Computed values

| Formula | System | Functional | Remark | log k (base 10, k in s⁻¹) for the surface reaction from the adsorbed state at 400 °C |
|---|---|---|---|---|
| amorphous SiO₂ with 4.1 OH/nm² | reaction O-H* + MoOF4 → O-MoOF3* + HF at a full inhibitor layer of acetic acid (bound by AcOH + OH* → C2H3O2* + H2O; 3.4 per nm²), 1.45 nm² slab cell, gas phase at 10 Pa | transition-state theory on HSE06-D3(BJ)//r²SCAN+rVV10 | not checked against measurements; one patch of a glass that a learned potential made; the slab has a lower form; with estimated vibrations | -1.4 |
| amorphous Si3N4 with 4.3 NH2 and 4.3 NH per nm² | reaction N-H* + MoCl5 → N-MoCl4* + HCl at a full inhibitor layer of pivalic acid (bound by tBuCOOH + NH2* → C5H9O2* + NH3; 3.4 per nm²), 1.16 nm² cell, gas at 10 Pa | transition-state theory on rev-vdW-DF2//r²SCAN+rVV10 | not checked against measurements; from a constrained structure, not a true saddle; its edge-sharing tetrahedra may be unusually reactive; one patch of a glass that a learned potential made; the slab has a lower form; with estimated vibrations | -32.0 |